First-principles data

La3Sc2GaTe9 in P31m, trigonal
functional: PBE+D3(BJ)
remark: doubtful: the cell and its end members may not have kept one structure
energy of mixing from LaScTe3 and LaGaTe3 in the P3m1 structure: 6.165 meV/atom

La3ScGa2Te9 in P31m, trigonal
functional: PBE0
remark: doubtful: it includes the strain energy of another functional's geometry
energy of mixing from LaScTe3 and LaGaTe3 in the P3m1 structure: 0.548 meV/atom